Relaxed structures from a DFT study of Cu substituting for Al at the coincidence interface of RuAl(110) with N-terminated TiN(111)

They can include metastable forms and reference structures, such as a clean host or a free molecule. Learned potentials proposed many of the starting structures, and made any amorphous part.

A periodic cell (Al77CuN84Ru78Ti63), relaxed in r2SCAN with the first 68 atoms held:
303
Lattice="-2.9827 8.4365 0 -17.8964 -4.2182 0 0.0428 -0.6317 20.9972" pbc="T T T"
Ti -6.276 -0.769 17.341
Ti -1.321 0.802 17.264
Ti -15.205 1.019 17.34
Ti -4.257 1.421 17.283
Ti -18.213 1.636 17.342
Ti -11.225 5.445 17.327
Ti -3.301 6.458 17.33
Ti -16.229 -4.036 17.393
Ti -11.24 -2.417 17.398
Ti -17.233 -1.185 17.447
Ti -9.238 -0.168 17.371
Ti -12.188 0.432 17.402
Ti -7.21 2.055 17.411
Ti -16.2 3.789 17.416
Ti -5.223 4.242 17.444
Ti -8.235 4.855 17.353
Ti -6.272 7.06 17.384
Ti -14.247 -1.791 17.511
Ti -10.185 2.658 17.452
Ti -13.209 3.204 17.458
Ti -2.273 3.633 17.485
N -17.883 -4.485 18.329
N -19.894 1.172 18.316
N -3.921 3.05 18.325
N -17.866 3.3 18.32
N -6.909 3.782 18.322
N -18.877 -1.853 18.401
N -2.942 0.342 18.428
N -14.887 2.618 18.404
N -9.933 4.431 18.433
N -4.916 5.973 18.383
N -15.898 -2.361 18.492
N -10.828 -0.698 18.526
N -16.986 0.495 18.493
N -5.899 0.877 18.505
N -8.864 1.602 18.53
N -11.845 2.06 18.506
N -12.892 4.904 18.521
N -12.853 -2.908 18.565
N -7.933 -1.406 18.616
N -13.88 -0.031 18.613
N -7.905 6.545 18.618
Ru -12.301 -0.96 19.931
Ru -15.267 -0.964 19.99
Ru -9.402 -0.799 20.03
Ru -6.415 -0.804 19.986
Al -1.974 1.276 20.005
Ru -18.279 -0.886 20.083
Ru -3.489 -0.833 20.1
Al -13.861 1.266 20.127
Ru -9.4 3.31 20.069
Ru -12.399 3.364 20.076
Al -10.833 5.459 20.068
Al -16.813 -3.007 20.161
Al -10.811 -3.02 20.215
Al -19.839 1.221 20.199
Al -16.813 1.253 20.227
Al -10.934 1.277 20.153
Al -7.927 1.266 20.227
Al -4.974 1.277 20.187
Ru -18.278 3.332 20.22
Ru -3.528 3.348 20.229
Ru -15.349 3.351 20.187
Ru -6.46 3.392 20.171
Al -7.901 5.463 20.235
Al -4.966 5.511 20.235
Ru -3.383 7.598 20.181
Al -13.825 -3.034 20.267
Ru -18.413 -2.358 1.166
Ru -15.412 -2.36 1.217
Ru -12.383 -2.336 1.228
Al -16.876 -0.255 1.245
Al -13.91 -0.26 1.245
Ru -15.366 1.833 1.181
Ru -12.413 1.833 1.157
Ru -9.448 1.834 1.208
Ru -18.372 1.864 1.206
Ru -6.46 1.864 1.219
Ru -3.457 1.893 1.181
Al -13.866 3.971 1.246
Al -10.92 3.965 1.206
Ru -12.385 6.112 1.184
Ru -9.462 6.096 1.155
Ru -6.479 6.093 1.247
Ru -3.479 6.082 1.212
Al -10.931 -0.245 1.263
Al -7.913 -0.24 1.277
Al -4.967 -0.231 1.272
Al -2.029 -0.24 1.259
Al -19.901 3.969 1.308
Al -16.863 3.972 1.319
Al -7.979 3.972 1.276
Al -4.989 3.985 1.347
Al -1.935 3.984 1.267
Al -16.919 -2.358 3.323
Al -13.9 -2.359 3.34
Al -10.897 -2.361 3.333
Ru -15.406 -0.251 3.338
Ru -12.415 -0.251 3.342
Al -19.872 1.871 3.341
Al -16.884 1.866 3.329
Al -13.902 1.856 3.319
Al -10.936 1.855 3.328
Al -7.938 1.861 3.342
Al -4.948 1.871 3.339
Al -1.992 1.868 3.328
Ru -12.405 3.961 3.321
Ru -9.451 3.967 3.332
Al -10.919 6.079 3.326
Al -7.971 6.079 3.332
Al -4.964 6.081 3.345
Ru -18.38 -0.245 3.353
Ru -9.426 -0.25 3.358
Ru -6.448 -0.244 3.353
Ru -3.479 -0.239 3.357
Ru -18.382 3.979 3.37
Ru -15.377 3.968 3.354
Ru -6.468 3.969 3.377
Ru -3.458 3.973 3.371
Ru -3.491 8.197 3.357
Ru -18.407 -2.352 5.445
Ru -15.406 -2.361 5.428
Ru -12.391 -2.364 5.439
Ru -9.426 -2.364 5.445
Ru -12.431 1.859 5.434
Ru -9.422 1.866 5.426
Ru -9.442 6.078 5.449
Ru -6.461 6.084 5.443
Al -13.913 -0.257 5.453
Al -16.896 -0.248 5.477
Al -10.925 -0.246 5.453
Al -7.92 -0.244 5.47
Al -4.97 -0.245 5.475
Al -2.005 -0.243 5.466
Ru -18.381 1.868 5.464
Ru -15.401 1.859 5.451
Ru -6.437 1.867 5.469
Ru -3.483 1.871 5.48
Al -19.885 3.975 5.46
Al -16.867 3.971 5.473
Al -13.895 3.964 5.473
Al -10.941 3.963 5.462
Al -7.951 3.973 5.46
Al -4.952 3.979 5.474
Al -1.986 3.978 5.48
Ru -3.471 6.085 5.458
Al -16.925 -2.355 7.476
Al -13.88 -2.363 7.47
Al -10.879 -2.361 7.538
Al -13.954 1.847 7.543
Al -10.904 1.846 7.456
Al -16.904 1.867 7.546
Al -7.907 1.862 7.522
Al -10.923 6.065 7.532
Al -7.975 6.075 7.524
Al -4.955 6.081 7.537
Ru -15.389 -0.262 7.614
Ru -12.43 -0.25 7.588
Ru -9.416 -0.259 7.554
Ru -6.429 -0.262 7.644
Ru -3.503 -0.276 7.616
Ru -0.519 -0.265 7.576
Ru -18.415 -0.217 7.614
Al -19.873 1.877 7.559
Al -4.967 1.87 7.594
Al -2.022 1.864 7.553
Ru -12.431 3.942 7.624
Ru -18.371 3.978 7.589
Ru -15.37 3.97 7.641
Ru -9.43 3.97 7.583
Ru -6.44 4.002 7.593
Ru -3.471 4.003 7.644
Ru -15.448 -2.318 9.545
Al -19.9 4.035 9.539
Ru -18.391 -2.366 9.606
Ru -12.476 -2.383 9.583
Al -16.934 -0.274 9.573
Al -10.897 -0.313 9.564
Al -7.947 -0.261 9.561
Al -2.052 -0.212 9.582
Ru -12.317 1.84 9.557
Ru -9.381 1.809 9.619
Al -10.881 3.914 9.616
Al -7.919 3.935 9.572
Al -4.908 3.929 9.645
Al -16.919 3.991 9.646
Ru -9.381 -2.4 9.697
Al -5.015 -0.257 9.726
Cu -13.886 -0.226 9.672
Ru -15.486 1.845 9.7
Ru -3.443 1.84 9.722
Ru -6.443 1.893 9.724
Al -1.98 3.938 9.669
Ru -18.463 1.947 9.802
Al -13.883 3.925 9.801
Ru -9.434 6.003 9.81
Ru -6.441 6.003 9.766
Ru -3.539 6.17 9.866
N -7.937 -1.34 11.179
N -0.002 -0.318 11.232
N -1.961 5.242 11.178
N -7.912 6.614 11.179
N -2.948 0.303 11.275
N -16.768 0.496 11.307
N -3.997 3.147 11.29
N -17.843 3.352 11.304
N -6.979 3.604 11.267
N -9.945 4.328 11.29
N -5.014 5.905 11.27
N -18.851 -1.626 11.392
N -10.916 -0.761 11.421
N -5.911 0.775 11.362
N -14.849 2.829 11.379
N -12.898 4.863 11.368
N -12.871 -2.962 11.454
N -15.865 -2.308 11.462
N -13.842 -0.15 11.526
N -8.934 1.428 11.474
N -11.926 2.154 11.472
Ti -2.631 2.004 12.338
Ti -16.501 2.176 12.347
Ti -5.656 2.548 12.345
Ti -19.489 2.781 12.29
Ti -14.523 -3.41 12.402
Ti -17.531 -2.794 12.372
Ti -9.573 -1.852 12.416
Ti -15.511 -0.639 12.428
Ti -7.608 0.351 12.439
Ti -10.618 0.97 12.352
Ti -13.564 1.574 12.356
Ti -8.633 3.152 12.386
Ti -3.653 4.776 12.393
Ti -6.602 5.374 12.426
Ti -4.601 7.626 12.398
Ti -12.54 -1.249 12.453
Ti -4.617 -0.237 12.466
Ti -18.535 -0.028 12.457
Ti -11.587 3.784 12.51
Ti -14.524 4.403 12.523
Ti -9.567 5.976 12.455
N -1.311 0.848 13.638
N -18.192 1.666 13.63
N -2.295 3.66 13.647
N -5.278 4.231 13.636
N -3.287 6.457 13.606
N -6.275 7.037 13.64
N -16.222 -4.011 13.666
N -11.218 -2.379 13.746
N -14.209 -1.803 13.742
N -17.196 -1.175 13.687
N -6.277 -0.794 13.684
N -9.246 -0.189 13.717
N -12.216 0.428 13.746
N -15.206 1.05 13.701
N -4.285 1.443 13.655
N -7.26 2.022 13.68
N -10.237 2.628 13.717
N -13.21 3.234 13.749
N -16.202 3.84 13.729
N -8.251 4.836 13.65
N -11.226 5.464 13.693
Ti -17.864 -4.541 14.817
Ti -2.969 0.263 14.841
Ti -15.882 -2.304 14.929
Ti -18.883 -1.712 14.87
Ti -7.903 -1.323 14.909
Ti -10.863 -0.72 14.928
Ti -13.875 -0.133 14.944
Ti -16.868 0.496 14.895
Ti -5.948 0.878 14.887
Ti -19.865 1.12 14.859
Ti -8.912 1.496 14.928
Ti -11.898 2.097 14.944
Ti -14.862 2.706 14.93
Ti -3.94 3.112 14.856
Ti -17.857 3.294 14.863
Ti -6.929 3.71 14.869
Ti -9.895 4.329 14.908
Ti -4.98 5.931 14.866
Ti -7.937 6.531 14.887
Ti -12.889 -2.903 14.976
Ti -12.872 4.944 14.955
N -1.642 -0.851 16.046
N -14.533 -3.432 16.126
N -17.536 -2.848 16.06
N -4.616 -0.258 16.103
N -18.537 -0.058 16.098
N -7.59 0.371 16.146
N -13.547 1.548 16.15
N -2.632 1.98 16.053
N -16.541 2.165 16.105
N -5.606 2.58 16.08
N -19.529 2.795 16.051
N -8.581 3.185 16.116
N -11.556 3.765 16.141
N -3.62 4.779 16.057
N -6.593 5.396 16.08
N -9.565 6.001 16.111
N -9.567 -1.829 16.154
N -12.554 -1.249 16.19
N -15.547 -0.675 16.166
N -10.563 0.977 16.16
N -14.528 4.363 16.158

A periodic cell (Al77CuN84Ru78Ti63), relaxed in r2SCAN with the first 68 atoms held:
303
Lattice="-2.9827 8.4365 0 -17.8964 -4.2182 0 0.0428 -0.6317 20.9972" pbc="T T T"
Ti -6.276 -0.769 17.341
Ti -1.321 0.802 17.264
Ti -15.205 1.019 17.34
Ti -4.257 1.421 17.283
Ti -18.213 1.636 17.342
Ti -11.225 5.445 17.327
Ti -3.301 6.458 17.33
Ti -16.229 -4.036 17.393
Ti -11.24 -2.417 17.398
Ti -17.233 -1.185 17.447
Ti -9.238 -0.168 17.371
Ti -12.188 0.432 17.402
Ti -7.21 2.055 17.411
Ti -16.2 3.789 17.416
Ti -5.223 4.242 17.444
Ti -8.235 4.855 17.353
Ti -6.272 7.06 17.384
Ti -14.247 -1.791 17.511
Ti -10.185 2.658 17.452
Ti -13.209 3.204 17.458
Ti -2.273 3.633 17.485
N -17.883 -4.485 18.329
N -19.894 1.172 18.316
N -3.921 3.05 18.325
N -17.866 3.3 18.32
N -6.909 3.782 18.322
N -18.877 -1.853 18.401
N -2.942 0.342 18.428
N -14.887 2.618 18.404
N -9.933 4.431 18.433
N -4.916 5.973 18.383
N -15.898 -2.361 18.492
N -10.828 -0.698 18.526
N -16.986 0.495 18.493
N -5.899 0.877 18.505
N -8.864 1.602 18.53
N -11.845 2.06 18.506
N -12.892 4.904 18.521
N -12.853 -2.908 18.565
N -7.933 -1.406 18.616
N -13.88 -0.031 18.613
N -7.905 6.545 18.618
Ru -12.301 -0.96 19.931
Ru -15.267 -0.964 19.99
Ru -9.402 -0.799 20.03
Ru -6.415 -0.804 19.986
Al -1.974 1.276 20.005
Ru -18.279 -0.886 20.083
Ru -3.489 -0.833 20.1
Al -13.861 1.266 20.127
Ru -9.4 3.31 20.069
Ru -12.399 3.364 20.076
Al -10.833 5.459 20.068
Al -16.813 -3.007 20.161
Al -10.811 -3.02 20.215
Al -19.839 1.221 20.199
Al -16.813 1.253 20.227
Al -10.934 1.277 20.153
Al -7.927 1.266 20.227
Al -4.974 1.277 20.187
Ru -18.278 3.332 20.22
Ru -3.528 3.348 20.229
Ru -15.349 3.351 20.187
Ru -6.46 3.392 20.171
Al -7.901 5.463 20.235
Al -4.966 5.511 20.235
Ru -3.383 7.598 20.181
Al -13.825 -3.034 20.267
Ru -18.414 -2.358 1.166
Ru -15.412 -2.36 1.218
Ru -12.383 -2.335 1.227
Al -16.877 -0.255 1.246
Al -13.911 -0.259 1.245
Ru -15.366 1.834 1.18
Ru -12.414 1.833 1.157
Ru -9.448 1.835 1.208
Ru -18.373 1.865 1.206
Ru -6.46 1.865 1.219
Ru -3.458 1.893 1.181
Al -13.865 3.972 1.246
Al -10.921 3.966 1.207
Ru -12.385 6.113 1.185
Ru -9.462 6.097 1.155
Ru -6.48 6.093 1.247
Ru -3.48 6.082 1.212
Al -10.931 -0.244 1.263
Al -7.914 -0.239 1.278
Al -4.968 -0.23 1.273
Al -2.029 -0.241 1.26
Al -19.902 3.969 1.308
Al -16.864 3.972 1.319
Al -7.979 3.972 1.276
Al -4.99 3.986 1.347
Al -1.935 3.984 1.267
Al -16.921 -2.358 3.323
Al -13.9 -2.358 3.339
Al -10.901 -2.357 3.335
Ru -15.406 -0.25 3.339
Ru -12.417 -0.248 3.342
Al -19.874 1.87 3.341
Al -16.884 1.866 3.327
Al -13.905 1.858 3.318
Al -10.937 1.857 3.326
Al -7.938 1.862 3.341
Al -4.948 1.87 3.339
Al -1.992 1.867 3.329
Ru -12.407 3.966 3.323
Ru -9.451 3.966 3.332
Al -10.918 6.079 3.327
Al -7.972 6.079 3.332
Al -4.965 6.08 3.346
Ru -18.382 -0.246 3.353
Ru -9.426 -0.248 3.358
Ru -6.45 -0.243 3.354
Ru -3.48 -0.24 3.358
Ru -18.383 3.977 3.369
Ru -15.378 3.972 3.353
Ru -6.469 3.969 3.378
Ru -3.458 3.972 3.371
Ru -3.493 8.196 3.357
Ru -18.407 -2.354 5.449
Ru -15.407 -2.361 5.424
Ru -12.398 -2.358 5.443
Ru -9.428 -2.358 5.445
Ru -15.405 1.864 5.449
Ru -12.436 1.864 5.428
Ru -9.421 1.866 5.424
Ru -6.463 6.083 5.444
Al -13.913 -0.252 5.456
Al -16.902 -0.248 5.474
Al -10.924 -0.243 5.452
Al -7.926 -0.243 5.477
Al -4.971 -0.245 5.476
Al -2.007 -0.244 5.467
Ru -18.381 1.866 5.46
Ru -6.439 1.867 5.467
Ru -3.483 1.87 5.481
Al -19.886 3.973 5.46
Al -16.867 3.974 5.473
Al -13.899 3.971 5.473
Al -10.942 3.967 5.461
Al -7.954 3.974 5.461
Al -4.953 3.978 5.476
Al -1.985 3.977 5.483
Ru -9.443 6.078 5.451
Ru -3.474 6.083 5.457
Al -10.911 1.861 7.444
Al -16.918 -2.355 7.483
Al -13.9 -2.346 7.47
Al -10.873 -2.35 7.542
Al -13.949 1.856 7.532
Al -7.905 1.866 7.516
Al -10.925 6.077 7.524
Al -7.979 6.075 7.526
Al -4.957 6.078 7.537
Ru -6.434 -0.26 7.644
Ru -3.507 -0.28 7.618
Ru -0.522 -0.268 7.574
Ru -18.416 -0.22 7.622
Ru -15.407 -0.244 7.59
Ru -12.393 -0.244 7.591
Ru -9.438 -0.243 7.581
Al -19.873 1.874 7.554
Al -16.909 1.87 7.552
Al -4.968 1.869 7.592
Al -2.023 1.861 7.556
Ru -18.373 3.974 7.58
Ru -15.374 3.98 7.642
Ru -12.433 3.953 7.622
Ru -9.433 3.973 7.588
Ru -6.443 4.003 7.596
Ru -3.474 3.999 7.645
Ru -12.312 1.844 9.549
Al -19.911 4.017 9.532
Ru -18.39 -2.372 9.609
Ru -12.481 -2.391 9.561
Ru -15.454 -2.348 9.576
Al -16.921 -0.275 9.57
Al -7.956 -0.258 9.567
Al -13.885 -0.235 9.603
Al -2.055 -0.219 9.583
Ru -9.388 1.801 9.59
Al -10.882 3.92 9.623
Al -7.932 3.92 9.577
Al -4.911 3.921 9.645
Al -16.93 3.988 9.642
Ru -9.364 -2.387 9.68
Cu -10.92 -0.338 9.659
Al -5.017 -0.261 9.727
Ru -3.447 1.835 9.722
Ru -15.464 1.869 9.707
Ru -6.443 1.888 9.72
Al -1.98 3.933 9.675
Ru -18.469 1.945 9.807
Al -13.851 3.92 9.803
Ru -9.445 6.005 9.815
Ru -6.446 5.991 9.767
Ru -3.546 6.158 9.863
N -7.929 -1.346 11.175
N -0.004 -0.319 11.232
N -1.964 5.24 11.182
N -7.912 6.617 11.172
N -2.949 0.301 11.277
N -16.755 0.493 11.302
N -3.998 3.146 11.291
N -17.84 3.348 11.306
N -6.977 3.608 11.265
N -9.943 4.33 11.296
N -5.015 5.908 11.27
N -18.852 -1.626 11.388
N -5.912 0.777 11.365
N -14.858 2.838 11.39
N -12.899 4.86 11.363
N -12.857 -2.958 11.451
N -15.872 -2.311 11.475
N -10.907 -0.769 11.478
N -13.852 -0.184 11.486
N -8.943 1.428 11.453
N -11.904 2.143 11.461
Ti -13.559 1.572 12.299
Ti -2.632 2.002 12.338
Ti -16.503 2.173 12.348
Ti -5.657 2.549 12.345
Ti -19.488 2.781 12.292
Ti -14.517 -3.406 12.395
Ti -17.536 -2.8 12.38
Ti -9.573 -1.857 12.405
Ti -7.609 0.354 12.432
Ti -10.612 0.951 12.376
Ti -8.633 3.145 12.377
Ti -3.651 4.776 12.394
Ti -6.6 5.374 12.429
Ti -4.6 7.624 12.399
Ti -12.529 -1.26 12.451
Ti -15.524 -0.645 12.458
Ti -4.618 -0.238 12.466
Ti -18.535 -0.03 12.456
Ti -11.582 3.778 12.509
Ti -14.52 4.402 12.533
Ti -9.569 5.974 12.461
N -1.313 0.846 13.639
N -18.191 1.664 13.63
N -2.296 3.66 13.647
N -5.278 4.231 13.636
N -8.252 4.835 13.649
N -3.287 6.456 13.607
N -6.277 7.037 13.641
N -16.22 -4.013 13.668
N -14.208 -1.807 13.744
N -17.197 -1.175 13.691
N -6.277 -0.794 13.683
N -9.241 -0.19 13.719
N -12.224 0.426 13.742
N -15.2 1.048 13.697
N -4.285 1.443 13.655
N -7.263 2.022 13.676
N -10.233 2.627 13.718
N -13.208 3.225 13.739
N -16.202 3.839 13.73
N -11.223 5.459 13.696
N -11.217 -2.383 13.756
Ti -17.866 -4.544 14.817
Ti -2.97 0.263 14.841
Ti -15.884 -2.306 14.934
Ti -18.878 -1.71 14.867
Ti -7.904 -1.323 14.907
Ti -10.861 -0.725 14.936
Ti -13.869 -0.131 14.936
Ti -16.871 0.495 14.898
Ti -5.947 0.877 14.887
Ti -19.865 1.12 14.859
Ti -8.91 1.499 14.928
Ti -11.901 2.099 14.94
Ti -14.859 2.697 14.926
Ti -3.942 3.113 14.856
Ti -17.856 3.295 14.861
Ti -6.93 3.71 14.867
Ti -9.89 4.325 14.91
Ti -4.982 5.93 14.867
Ti -7.937 6.533 14.889
Ti -12.892 -2.904 14.976
Ti -12.871 4.942 14.955
N -1.642 -0.851 16.047
N -14.533 -3.433 16.127
N -17.536 -2.85 16.061
N -4.616 -0.257 16.104
N -18.537 -0.058 16.099
N -7.591 0.371 16.145
N -13.546 1.546 16.148
N -2.632 1.98 16.052
N -16.54 2.165 16.105
N -5.605 2.58 16.08
N -19.529 2.794 16.052
N -8.58 3.184 16.118
N -11.556 3.764 16.14
N -3.62 4.778 16.057
N -6.594 5.396 16.079
N -9.565 6.001 16.111
N -9.566 -1.831 16.156
N -12.555 -1.249 16.19
N -15.546 -0.675 16.165
N -10.563 0.977 16.16
N -14.527 4.362 16.156

A periodic cell (Al77CuN84Ru78Ti63), relaxed in r2SCAN with the first 68 atoms held:
303
Lattice="-2.9827 8.4365 0 -17.8964 -4.2182 0 0.0428 -0.6317 20.9972" pbc="T T T"
Ti -6.276 -0.769 17.341
Ti -1.321 0.802 17.264
Ti -15.205 1.019 17.34
Ti -4.257 1.421 17.283
Ti -18.213 1.636 17.342
Ti -11.225 5.445 17.327
Ti -3.301 6.458 17.33
Ti -16.229 -4.036 17.393
Ti -11.24 -2.417 17.398
Ti -17.233 -1.185 17.447
Ti -9.238 -0.168 17.371
Ti -12.188 0.432 17.402
Ti -7.21 2.055 17.411
Ti -16.2 3.789 17.416
Ti -5.223 4.242 17.444
Ti -8.235 4.855 17.353
Ti -6.272 7.06 17.384
Ti -14.247 -1.791 17.511
Ti -10.185 2.658 17.452
Ti -13.209 3.204 17.458
Ti -2.273 3.633 17.485
N -17.883 -4.485 18.329
N -19.894 1.172 18.316
N -3.921 3.05 18.325
N -17.866 3.3 18.32
N -6.909 3.782 18.322
N -18.877 -1.853 18.401
N -2.942 0.342 18.428
N -14.887 2.618 18.404
N -9.933 4.431 18.433
N -4.916 5.973 18.383
N -15.898 -2.361 18.492
N -10.828 -0.698 18.526
N -16.986 0.495 18.493
N -5.899 0.877 18.505
N -8.864 1.602 18.53
N -11.845 2.06 18.506
N -12.892 4.904 18.521
N -12.853 -2.908 18.565
N -7.933 -1.406 18.616
N -13.88 -0.031 18.613
N -7.905 6.545 18.618
Ru -12.301 -0.96 19.931
Ru -15.267 -0.964 19.99
Ru -9.402 -0.799 20.03
Ru -6.415 -0.804 19.986
Al -1.974 1.276 20.005
Ru -18.279 -0.886 20.083
Ru -3.489 -0.833 20.1
Al -13.861 1.266 20.127
Ru -9.4 3.31 20.069
Ru -12.399 3.364 20.076
Al -10.833 5.459 20.068
Al -16.813 -3.007 20.161
Al -10.811 -3.02 20.215
Al -19.839 1.221 20.199
Al -16.813 1.253 20.227
Al -10.934 1.277 20.153
Al -7.927 1.266 20.227
Al -4.974 1.277 20.187
Ru -18.278 3.332 20.22
Ru -3.528 3.348 20.229
Ru -15.349 3.351 20.187
Ru -6.46 3.392 20.171
Al -7.901 5.463 20.235
Al -4.966 5.511 20.235
Ru -3.383 7.598 20.181
Al -13.825 -3.034 20.267
Ru -18.413 -2.358 1.167
Ru -15.413 -2.361 1.219
Ru -12.383 -2.337 1.229
Al -16.877 -0.256 1.246
Al -13.91 -0.261 1.246
Ru -15.366 1.832 1.18
Ru -12.414 1.832 1.156
Ru -9.449 1.833 1.208
Ru -18.373 1.863 1.206
Ru -6.459 1.862 1.219
Ru -3.458 1.892 1.182
Al -13.864 3.97 1.247
Al -10.921 3.964 1.207
Ru -12.385 6.11 1.185
Ru -9.462 6.095 1.156
Ru -6.48 6.092 1.247
Ru -3.48 6.08 1.212
Al -10.931 -0.246 1.265
Al -7.914 -0.241 1.279
Al -4.967 -0.232 1.272
Al -2.029 -0.241 1.26
Al -19.902 3.968 1.308
Al -16.865 3.971 1.319
Al -7.979 3.97 1.277
Al -4.99 3.984 1.349
Al -1.936 3.983 1.267
Al -16.919 -2.36 3.327
Al -13.901 -2.361 3.341
Al -10.899 -2.36 3.339
Ru -15.406 -0.252 3.34
Ru -12.417 -0.25 3.344
Al -19.875 1.868 3.341
Al -16.887 1.864 3.325
Al -13.902 1.855 3.32
Al -10.938 1.853 3.327
Al -7.935 1.857 3.336
Al -4.949 1.868 3.341
Al -1.992 1.865 3.33
Ru -12.405 3.962 3.323
Ru -9.452 3.963 3.334
Al -10.921 6.076 3.33
Al -7.97 6.075 3.332
Al -4.965 6.077 3.346
Ru -9.428 -0.253 3.361
Ru -18.382 -0.248 3.353
Ru -6.447 -0.249 3.355
Ru -3.48 -0.242 3.357
Ru -18.384 3.976 3.369
Ru -15.377 3.967 3.352
Ru -6.47 3.966 3.38
Ru -3.459 3.97 3.372
Ru -3.493 8.194 3.357
Ru -18.409 -2.355 5.45
Ru -15.405 -2.362 5.431
Ru -12.397 -2.365 5.444
Ru -15.407 1.86 5.442
Ru -12.433 1.86 5.436
Ru -9.415 1.859 5.416
Ru -9.441 6.07 5.449
Ru -6.463 6.08 5.445
Ru -9.427 -2.372 5.455
Al -16.903 -0.251 5.475
Al -13.913 -0.258 5.459
Al -10.926 -0.253 5.455
Al -7.919 -0.254 5.469
Al -4.971 -0.249 5.474
Al -2.007 -0.246 5.466
Ru -18.383 1.864 5.461
Ru -6.441 1.863 5.469
Ru -3.484 1.867 5.483
Al -19.887 3.973 5.46
Al -16.869 3.972 5.471
Al -13.893 3.963 5.474
Al -10.944 3.958 5.469
Al -7.957 3.97 5.468
Al -4.955 3.974 5.477
Al -1.987 3.975 5.483
Ru -3.475 6.081 5.458
Al -10.878 1.834 7.433
Al -16.923 -2.36 7.485
Al -13.882 -2.354 7.487
Al -10.89 -2.366 7.539
Al -13.973 1.846 7.522
Al -7.914 1.859 7.525
Al -10.909 6.062 7.538
Al -7.979 6.069 7.523
Al -4.96 6.076 7.539
Ru -15.413 -0.255 7.598
Ru -9.41 -0.269 7.557
Ru -6.43 -0.26 7.643
Ru -3.506 -0.279 7.617
Ru -0.523 -0.27 7.574
Ru -18.421 -0.22 7.622
Ru -12.411 -0.242 7.593
Al -19.874 1.874 7.556
Al -16.91 1.868 7.551
Al -4.971 1.869 7.595
Al -2.024 1.86 7.558
Ru -18.37 3.974 7.579
Ru -15.368 3.971 7.623
Ru -9.441 3.959 7.589
Ru -6.449 3.997 7.596
Ru -3.479 3.999 7.647
Ru -12.413 3.925 7.691
Ru -12.31 1.888 9.517
Al -19.91 4.02 9.53
Ru -18.392 -2.374 9.612
Ru -12.476 -2.39 9.612
Ru -15.455 -2.344 9.577
Al -16.93 -0.274 9.572
Al -10.881 -0.315 9.57
Al -7.956 -0.258 9.566
Al -13.889 -0.207 9.606
Al -2.056 -0.219 9.583
Ru -9.402 1.82 9.612
Al -7.936 3.935 9.584
Al -4.915 3.921 9.648
Al -16.929 3.993 9.628
Ru -9.388 -2.419 9.673
Al -5.02 -0.256 9.728
Ru -3.449 1.836 9.724
Ru -15.473 1.869 9.713
Ru -6.449 1.891 9.727
Cu -10.873 3.942 9.698
Al -1.983 3.933 9.676
Ru -18.47 1.947 9.807
Al -13.906 3.939 9.822
Ru -9.409 6.015 9.81
Ru -6.443 5.993 9.768
Ru -3.542 6.161 9.865
N -7.942 -1.34 11.176
N -0.005 -0.316 11.23
N -1.964 5.241 11.182
N -7.909 6.628 11.171
N -2.945 0.304 11.278
N -16.751 0.495 11.301
N -3.993 3.148 11.294
N -17.841 3.351 11.304
N -6.968 3.608 11.266
N -9.868 4.342 11.325
N -5.014 5.909 11.27
N -18.85 -1.623 11.39
N -10.928 -0.756 11.424
N -5.91 0.779 11.367
N -11.927 2.126 11.439
N -14.861 2.844 11.393
N -12.928 4.881 11.366
N -12.867 -2.961 11.473
N -15.873 -2.308 11.475
N -13.85 -0.183 11.488
N -8.929 1.427 11.47
Ti -13.567 1.575 12.308
Ti -2.63 2.005 12.338
Ti -16.508 2.178 12.347
Ti -5.653 2.549 12.345
Ti -19.491 2.783 12.289
Ti -14.527 -3.408 12.4
Ti -17.537 -2.797 12.382
Ti -9.569 -1.847 12.413
Ti -7.611 0.359 12.434
Ti -10.61 0.967 12.355
Ti -8.629 3.165 12.39
Ti -11.558 3.796 12.412
Ti -3.648 4.777 12.395
Ti -6.592 5.375 12.432
Ti -4.6 7.627 12.4
Ti -12.54 -1.25 12.465
Ti -15.527 -0.644 12.462
Ti -4.612 -0.235 12.468
Ti -18.533 -0.028 12.457
Ti -9.562 5.986 12.457
Ti -14.524 4.404 12.551
N -1.312 0.848 13.64
N -18.191 1.665 13.63
N -2.294 3.662 13.648
N -5.276 4.232 13.638
N -3.285 6.458 13.607
N -6.274 7.039 13.643
N -16.221 -4.011 13.669
N -14.208 -1.805 13.747
N -17.197 -1.174 13.692
N -6.273 -0.791 13.688
N -9.246 -0.187 13.714
N -12.221 0.431 13.74
N -15.2 1.05 13.698
N -4.283 1.445 13.658
N -7.257 2.022 13.684
N -10.242 2.631 13.704
N -13.2 3.226 13.731
N -16.202 3.838 13.736
N -8.244 4.84 13.658
N -11.226 5.458 13.677
N -11.216 -2.376 13.752
Ti -17.864 -4.542 14.819
Ti -2.966 0.265 14.841
Ti -15.882 -2.305 14.934
Ti -18.876 -1.708 14.868
Ti -7.902 -1.32 14.907
Ti -10.861 -0.724 14.932
Ti -13.871 -0.131 14.941
Ti -16.868 0.496 14.899
Ti -5.944 0.878 14.89
Ti -19.864 1.122 14.86
Ti -8.909 1.493 14.931
Ti -11.903 2.105 14.925
Ti -14.865 2.692 14.933
Ti -3.941 3.114 14.857
Ti -17.854 3.295 14.863
Ti -6.927 3.709 14.873
Ti -9.898 4.328 14.899
Ti -12.867 4.939 14.946
Ti -4.979 5.932 14.867
Ti -7.935 6.53 14.892
Ti -12.889 -2.904 14.982
N -1.641 -0.85 16.048
N -14.533 -3.433 16.128
N -17.536 -2.848 16.062
N -4.614 -0.258 16.105
N -18.538 -0.057 16.1
N -7.59 0.371 16.145
N -13.544 1.549 16.146
N -2.631 1.98 16.053
N -16.542 2.166 16.107
N -5.604 2.581 16.082
N -19.53 2.795 16.052
N -8.582 3.185 16.115
N -11.556 3.764 16.135
N -3.619 4.779 16.058
N -6.592 5.396 16.081
N -9.565 6.001 16.108
N -9.565 -1.832 16.152
N -12.554 -1.248 16.191
N -15.546 -0.675 16.167
N -10.564 0.979 16.157
N -14.525 4.361 16.155
